Q: What does r2SCAN give for Ta5Sb4 (I4/m, no. 87)?
A: The crystal density is 12.18 g/cm³, the formation energy with respect to competing phases is -36 meV per atom, the cohesive energy per atom is 5.76 eV per atom and the DOS at the Fermi level is 0.40 per eV per atom.

Q: What does r²SCAN+rVV10 give for Li4HgP2 (Cc)?
A: The net magnetization is 0.0 μ_B/atom.

Task: estimate the r2SCAN result for BiPSe3 (R3c).
Answer: crystal density 5.23 g/cm³, formation energy with respect to competing phases 100 meV per atom and cohesive energy per atom 2.83 eV per atom

Q: What does r2SCAN give for TaWB2 (Amm2, no. 38)?
A: The mean atomic volume is 11 Å³/atom.

Task: estimate the r2SCAN result for CaMgSnO4 (P21/c, no. 14).
Answer: crystal density 5.12 g/cm³, formation energy with respect to competing phases 27 meV per atom and cohesive energy per atom 5.24 eV per atom

As measured, Y2O3 (Ia-3) has a formation enthalpy of -1905.3 kJ/mol (298 K).
Q: What does r2SCAN give for cubic Y2O3 (Ia-3)?
A: The enthalpy of formation is -3.9 eV per atom.

Task: estimate the Boltzmann equation in r²SCAN result for PtSnO4 (P2/m) (temperature: 300).
Answer: isotropic average of the lattice thermal conductivity at room temperature at the r2SCAN level 28.8 W/m·K, r2SCAN BTE phonon thermal conductivity κph in the direction of poorest heat conduction at room temperature 19.90 W/m·K, κL anisotropy (max/min) at room temperature from the r²SCAN phonon BTE 2.24, average relative linewidth ⟨Γ/ω⟩ at room temperature from the r2SCAN phonon Boltzmann equation 0.87 % and relative coherence contribution to the lattice thermal conductivity at room temperature (BTE, r2SCAN) 0.70 %

Task: estimate the PBEsol result for BaZn2Ga2 (I4/mmm).
Answer: enthalpy of formation -0.4 eV per atom

Q: What does HSE06 give for BeSnP2 (Pna21, no. 33)?
A: The minimum direct CB1–CB2 splitting near the CBM (HSE06, up to 5 eV) is 0.02 eV.

Q: What does r2SCAN give for Sb2Si2O7 (Fdd2, no. 43)?
A: The mean atomic volume is 18 Å³/atom.

Q: What does r2SCAN give for Ti3GaC (Pm-3m, no. 221)?
A: The enthalpy of formation is -0.7 eV per atom.

Task: estimate the r2SCAN result for Y2ZrN3 (P-3m1, no. 164).
Answer: width of the transparency window above the lowest plasmon 0.62 eV, hyperbolic bandwidth 0.00 eV, C*ab 41, L* 37, a* (redness/greenness) 36 and b* -21

Q: What does PBE0 give for RbLuZnF6 (Pnma, no. 62)?
A: The high-frequency relative permittivity is 2.06, the lowest zone-centre optical mode frequency is 29 cm-1 and the frequency of the highest optical mode at the Γ point (LO–TO splitting included) is 510 cm-1.

Task: estimate the r2SCAN result for SiSeS (I212121, no. 24).
Answer: mean atomic volume 24 Å³/atom

Q: What does r²SCAN+rVV10 give for PtSeS (P3m1, no. 156)?
A: The enthalpy of formation is -0.4 eV per atom.

Task: estimate the HSE06 result for CsCl2F (Pnma) (wavelength: 193).
Answer: double refraction at 193 nm calculated from HSE06 hybrid-functional bands 1.389

Task: estimate the r²SCAN+D4 result for Bi2PtTe4 (R-3m, no. 166).
Answer: enthalpy of formation -0.2 eV per atom

Task: estimate the phonons at Γ and the response to a field (r²SCAN+rVV10) result for Bi2GaAsTe6 (R3, no. 146) (temperature: 900, bands: hse06, carriers: holes, doping: 19).
Answer: static relative permittivity supplied to AMSET 28.5 and effective POP energy 14 meV

Q: What does B3LYP, of the electrons alone, at long wavelengths give for Ti9Sn4O26 (P42/mnm, no. 136)?
A: The optical anisotropy Δn is 0.162 and the optical index n is 2.315.

Task: estimate the r2SCAN result for HfTiN2 (P63/mmc).
Answer: crystal density 10.03 g/cm³, formation energy with respect to competing phases 54 meV per atom, cohesive energy per atom 7.03 eV per atom and DOS at the Fermi level 0.26 per eV per atom

Q: What does Meep, on r²SCAN+U with the gap of HSE06 give for CuNb2O6 (Pbcn, no. 60)?
A: The ER of the wire-grid polarizer (WGP) at 193 nm is 36.1 dB and the transmittance of the wire-grid polariser at a wavelength of 193 nm is 21 %.

Q: What does PBEsol give for Au4Al3 (Im-3m, no. 229)?
A: The crystal density is 12.11 g/cm³, the formation energy with respect to competing phases is 57 meV per atom and the DOS at the Fermi level is 0.25 per eV per atom.

Task: estimate the r2SCAN result for NiAs-type VP.
Answer: shear elastic modulus 110 GPa and modulus of elasticity in tension 255 GPa

Task: estimate the r2SCAN result for BeGaBO4 (R3, no. 146) (temperature: 300).
Answer: κL along the highest-κ direction at room temperature (r2SCAN, BTE) 28.71 W/m·K, isotopically pure average lattice thermal conductivity at room temperature (r2SCAN, BTE) 22.25 W/m·K, four-phonon scattering fraction for heat-carrying modes at room temperature from the Boltzmann transport equation with r2SCAN 2.6 %, phonon mean free path at 50% cumulative lattice thermal conductivity at room temperature (BTE, r2SCAN) 208.3 nm, lattice thermal conductivity along the a axis at room temperature from the Boltzmann transport equation with r2SCAN 18.61 W/m·K and r2SCAN lattice thermal conductivity κL in the b direction at room temperature from the phonon Boltzmann equation 18.61 W/m·K